According to GGA-PBEsol, AgNi3Al4 [Cmmm] has a volume of 13 Å³/atom.

According to HISS, In3PdZn4 [P4/mmm] (remark: without LO-TO splitting) has a highest zone-center phonon frequency of 174 cm-1.

According to r²SCAN+rVV10, AsBiLu2O8 [C2] ((001)-plane biaxial strain: +2.4%, cell clamped out of plane) has a calculated band gap of 1.7 eV.

According to mBEEF, NiGa [Cmcm] has a calculated band gap of 0.0 eV.

According to GGA-PBEsol, In2Ti2ZnZr [I4/mmm] has a bulk modulus of 110 GPa.

According to BLYP+D3(BJ), S2SeZn3 [I-4m2] (biaxially strained by -1.5% in the (100) plane) has a volume of 21 Å³/atom.

According to PET-MAD-S 1.6 (machine-learned potential), CGaNb2 MAX phase [P63/mmc] (biaxially strained by -1.2% in the (11-20) plane) has a lowest optical phonon at the zone centre (negative if imaginary) of 81.24 cm⁻¹.

At the r²SCAN level, NiV2 [P-3m1] shows a density of states within about 0.2 eV of the Fermi level of 1.417 states/eV per atom.